Q: What does DFT (r2SCAN) give for Ti3SiB4 [P-6m2]?
A: The modulus of elasticity in shear is 191 GPa and the Young's modulus is 440 GPa.

Task: estimate the DFT (r2SCAN) result for Mg2Ru3Al2 [I4/mmm, #139].
Answer: modulus of elasticity in shear 73 GPa and Young's modulus 179 GPa